## MgMn2O8 (P-3m1), sheet, 3 layers
LDA+U results
remark: doubtful
reciprocal of the direction-averaged inverse hole effective mass: 2.187 m_0

## BaMoFeP$_2$ (I-4m2, No. 119)
DFT-PBEsol results
B$_0$: 89 GPa

## In3PAs2 (Pm)
r2SCAN+rVV10 results
remark: doubtful: it includes the strain energy of another functional's geometry
E$_{form}$: -0.35 eV atom⁻¹

## Cr$_{23}$C$_6$ (Fm-3m, No. 225)
DFT (LDA) results
remark: doubtful: it includes the strain energy of another functional's geometry
E$_{form}$: -0.11 eV atom⁻¹
experiment: formation enthalpy = -364.84 kJ/mol

## In6NPAs4 (Pm), neutral In vacancy (site 5 of 6), 24-atom cell
hybrid DFT (HSE06) results
calculated largest energy gap near the Fermi level: 0.322 eV
calculated energy gap between occupied and unoccupied states: 0.000 eV

## Mn$_3$Ge$_2$ (R-3m, No. 166)
DFT (r2SCAN) results
remark: doubtful
volume: 14.8 Å3/atom

## IrSbP (P2$_1$/c, No. 14)
hybrid DFT (HSE06) results
calculated min. direct gap: 1.468 eV

## Ag$_4$Cu$_3$ (I4mm, No. 107)
DFT (r2SCAN) results
lattice parameter along the a axis: 2.852 Å
c: 25.47 Å